DFT results

According to r2SCAN+D3(BJ), Ba$_2$ZnO$_3$ [C2/c] has a mean clamped-ion dielectric constant of 4.017 and a static refractive index n(0) averaged over directions of 2.004.
According to PBEsol, CsTlIn2I4 [P2/m] (+1% uniaxial strain along [010]) has a mean clamped-ion dielectric constant of 5.597 and a static refractive index n(0) averaged over directions of 2.366.
At the r2SCAN level, SrCa$_2$PbTeSe$_3$ [Pm] shows a mean clamped-ion dielectric constant of 6.460 and a static refractive index n(0) averaged over directions of 2.542.
According to PBEsol, K2SrSnTe4 [I-42m] (remark: doubtful) has a mean clamped-ion dielectric constant of 7.389 and a static refractive index n(0) averaged over directions of 2.718.
At the r2SCAN+D3(BJ)-ATM level, CsLaS$_2$ [R3m] shows a mean clamped-ion dielectric constant of 4.399, a static refractive index n(0) averaged over directions of 2.097 and a double refraction (n$_e$ − n$_o$) of -0.142.
According to PBEsol, NaAlBiH [P6$_3$mc] (remark: doubtful) has a mean clamped-ion dielectric constant of 10.30 and a static refractive index n(0) averaged over directions of 3.209.
At the SG4 level, RbNaNb$_2$O$_6$ [Pm] (with the lattice vectors of KNaNb$_2$O$_6$) shows a mean clamped-ion dielectric constant of 5.412 and a static refractive index n(0) averaged over directions of 2.326.
According to r2SCAN+D3(BJ), Be$_2$Si$_2$AsP$_3$ [C2] has a mean clamped-ion dielectric constant of 8.941 and a static refractive index n(0) averaged over directions of 2.990.
At the PBEsol level, Sr$_3$CaSiGeO$_8$ [C2] shows a mean clamped-ion dielectric constant of 3.230 and a static refractive index n(0) averaged over directions of 1.797.
At the r2SCAN+D4 level, La2AlInO6 [R-3] shows a mean clamped-ion dielectric constant of 4.420, a static refractive index n(0) averaged over directions of 2.102 and a double refraction (n$_e$ − n$_o$) of -0.075.
According to PBEsol, Zn2MgAsClI2 [Pm] has a mean clamped-ion dielectric constant of 5.385 and a static refractive index n(0) averaged over directions of 2.321.
According to PBEsol, CaHOAt [C2/m] has a mean clamped-ion dielectric constant of 4.196 and a static refractive index n(0) averaged over directions of 2.048.